DFT results

When Ba3Sn3N4 (P1) is calculated with r2SCAN, the enthalpy of formation is -0.6 eV per atom.

When MnRhB (Pnma) is calculated with r2SCAN, the enthalpy of formation is -0.4 eV per atom.